Simulation summary

Calculations on the reaction N-H* + Ru(PhEt)(Et-chd) → N-Ru(Et-chd)(PhEt·H)* (Ru(PhEt)(Et-chd) = (1-ethyl-1,4-cyclohexadiene)(ethylbenzene)ruthenium) on amorphous Si3N4, surface groups: 4.3 NH2/nm² + 4.3 NH/nm² (lateral cell area 1.16 nm², under 10 Pa of gas) with transition-state theory on ωB97M-V//r2SCAN+rVV10 (remark: r2SCAN+rVV10 missed its lab check on sticking probabilities; a lower path may exist; crowded by its periodic images; its edge-sharing tetrahedra may be unusually reactive; one patch of a glass that a learned potential made; the adsorbed and transition states count from slightly different forms of the surface; the product can fall back, so it assumes a further step that takes 1 s; the reference surface relaxed to a lower form; the slab has a lower form; with estimated vibrations) yield a log₁₀ of the net reaction rate per surface site (s⁻¹) at 150 °C, side reactions ignored of -17.6, a log₁₀ of the net reaction rate per surface site (s⁻¹) at 250 °C, side reactions ignored of -16.1, a log₁₀ of the net reaction rate per surface site (s⁻¹) at 350 °C, side reactions ignored of -16.0 and a log₁₀ of the net reaction rate per surface site (s⁻¹) at 450 °C, side reactions ignored of -16.0.
With transition-state theory on r2SCAN+rVV10, we obtain for the reaction imidazole → N2C3H3* + H* (by N-H scission, opening one of the surface's Si-O bonds) on amorphous SiO2 with 4.1 OH/nm² (lateral cell area 1.45 nm², under 10 Pa of gas) (remark: this method missed its lab check on sticking probabilities; one patch of a glass that a learned potential made; the product can fall back, so it assumes a further step that takes 1 s; the slab has a lower form; with estimated vibrations) a log₁₀ of the net reaction rate per surface site (s⁻¹) at 150 °C, side reactions ignored of -15.1, a log₁₀ of the net reaction rate per surface site (s⁻¹) at 250 °C, side reactions ignored of -12.8, a log₁₀ of the net reaction rate per surface site (s⁻¹) at 350 °C, side reactions ignored of -13.0 and a log₁₀ of the net reaction rate per surface site (s⁻¹) at 450 °C, side reactions ignored of -13.2.
With transition-state theory on r2SCAN+rVV10, we obtain for the reaction [C7H5O]* + Ru(tmm)(CO)3 → [C7H5O]Ru(tmm)(CO)2* + CO (Ru(tmm)(CO)3 = tricarbonyl(trimethylenemethane)ruthenium) at a full inhibitor layer of benzaldehyde (bound by benzaldehyde → C7H5O* + ½ H2; 2.5 per nm²), less one molecule per cell, on bare Ru(0001) (1.57 nm² cell, gas at 10 Pa) (remark: not checked against measurements; with estimated vibrations) a log₁₀ of the net reaction rate per surface site (s⁻¹) at 150 °C, side reactions ignored of -12.2, a log₁₀ of the net reaction rate per surface site (s⁻¹) at 250 °C, side reactions ignored of -10.1 and a log₁₀ of the net reaction rate per surface site (s⁻¹) at 350 °C, side reactions ignored of -8.7.